First-principles data

Compound & Case & Theory & AlF2 displacement along the outward normal at t = 9.11 fs [angstrom] & AlF2 displacement along the outward normal at t = 19.09 fs [angstrom] & AlF2 displacement along the outward normal at t = 30.23 fs [angstrom] & AlF2 displacement along the outward normal at t = 43.05 fs [angstrom] & AlF2 displacement along the outward normal at t = 57.64 fs [angstrom] & AlF2 displacement along the outward normal at t = 76.83 fs [angstrom] \\
\hline
fluorinated α-Al2O3(0001), with 15.3 bridging F per nm², then modified (O replaced by 2 F: 1.5 per nm²) & recoil ejection of AlF2 from the surface, kick along the outward normal to the group AlF2 as a whole, which has 3 Al-F bonds to the surface and whose Al lies 1.10 Å below the highest atom, 1.37 nm² cell at 0 K, one trajectory after a recoil of 11.42 eV & r2SCAN molecular dynamics & 0.52 & 1.03 & 1.53 & 2.02 & 2.51 & 3.06 \\